DFT results

Q: What does r2SCAN give for cubic iron nitride (Fe4N3) (space group Pm-3m)?
A: The calculated band gap Eg is 0.00 eV.

Q: What does HSE06 give for monoclinic AlBO3 (aluminum orthoborate) (space group C2/c)?
A: The calculated band gap Eg is 8.64 eV.

Q: What does r2SCAN give for cubic CaNiSn intermetallic (space group P213)?
A: The calculated band gap Eg is 0.00 eV.

Q: What does PBE give for tetragonal ordered LiBr0.2Cl0.8 (space group I4/m)?
A: The calculated band gap Eg is 5.86 eV.

Task: estimate the r2SCAN result for rhombohedral RuNa2TeO6 (space group R3).
Answer: calculated band gap Eg 0.64 eV

Q: What does HSE06 give for hexagonal calcium lanthanum antimonide (Ca4LaSb4) (space group P6322)?
A: The calculated band gap Eg is 0.00 eV.

Task: estimate the HSE06 result for rhombohedral BiPbTe2Br (space group R3m).
Answer: calculated band gap Eg 1.68 eV

Task: estimate the HSE06 result for KPaSe3 (space group Pm-3m).
Answer: calculated band gap Eg 1.61 eV

Q: What does HSE06 give for AgY2PSe2 (space group P-3m1)?
A: The calculated band gap Eg is 1.18 eV.

Q: What does DD-r2SCANH give for monoclinic Na3Si5B3O16 (space group P21)?
A: The calculated band gap Eg is 9.87 eV.

Q: What does an optimally tuned hybrid with spin-orbit coupling give for monoclinic lithium zirconium sulfide (Li4ZrS4) (space group C2/m)?
A: The calculated band gap Eg is 2.84 eV.

Task: estimate the HSE06 result for Ag3SbO4 (space group P2/c).
Answer: calculated band gap Eg 1.09 eV